When BaRuO4 (space group I41/amd) is calculated with r2SCAN, the density is 4.89 g/cm3, the energy relative to competing phases is 57 meV per atom and the atomization energy per atom is 5.04 eV/atom. When AgSc2O2(PO4) (space group P-1) is calculated with r2SCAN+rVV10, the density is 4.12 g/cm3, the energy relative to competing phases is 148 meV per atom and the atomization energy per atom is 6.02 eV/atom. We ran r2SCAN on monoclinic Mn$_{4}$As$_{3}$ (space group C2/m) and found that its density is 6.16 g/cm3, its energy relative to competing phases is 23 meV per atom, its atomization energy per atom is 3.49 eV/atom and its DOS(E$_{F}$) is 0.28 per eV per atom. When triclinic SbSiSe$_{4}$ (space group P$\bar{1}$) is calculated with r2SCAN+rVV10, the density is 4.43 g/cm3. We ran r2SCAN on hexagonal Co$_{3}$Ga (space group P6$_{3}$/mmc) and found that its density is 8.99 g/cm3, its energy relative to competing phases is 82 meV per atom, its atomization energy per atom is 4.27 eV/atom and its DOS(E$_{F}$) is 1.18 per eV per atom. When orthorhombic aluminium oxyfluoride (space group Pmn2$_{1}$) is calculated with r2SCAN, the density is 3.67 g/cm3, the energy relative to competing phases is 89 meV per atom and the atomization energy per atom is 5.91 eV/atom. When monoclinic NbGa$_{3}$B$_{2}$ (space group P2/c) is calculated with r2SCAN, the density is 6.11 g/cm3, the energy relative to competing phases is 71 meV per atom, the atomization energy per atom is 4.86 eV/atom and the DOS(E$_{F}$) is 0.18 per eV per atom. We ran r2SCAN on tetragonal LaCo$_{2}$B$_{2}$ (space group I4/mmm) and found that its density is 7.01 g/cm3, its energy relative to competing phases is -56 meV per atom, its atomization energy per atom is 5.59 eV/atom and its DOS(E$_{F}$) is 0.40 per eV per atom.